Computed values

Task: estimate the rev-vdW-DF2 result for substitutional Pt on the Rh site 3.3 Å below the Si-terminated (011) surface of MnP-type RhSi (axes b < a < c).
Answer: vertical offset of Pt above the highest atoms of the clean substrate -3.29 angstrom, off-site displacement of Pt 0.06 angstrom, nearest-neighbor Pt–Si distance 2.43 angstrom, nearest-neighbor Pt–Rh distance 2.82 angstrom, Bader charge on Pt -1.13 e and maximum host-atom displacement 0.14 angstrom